Simulation summary

[HISS] indium vacancy near the interface between Al2O3 and As-terminated In0.5Ga0.5As(001), distance 2.3 Å into In0.5Ga0.5As from interface 2, As-terminated (001) lower face of In0.5Ga0.5As meeting Al2O3, site coordinated by 4 As (remark: one site in one model; one charge is only metastable; the defect moves or rebonds away from this site; the same calculation in HSE06 missed its lab check): Et − Ev (+1/0), In0.5Ga0.5As = 1.06 eV, Et − Ev (0/-1), In0.5Ga0.5As = 1.08 eV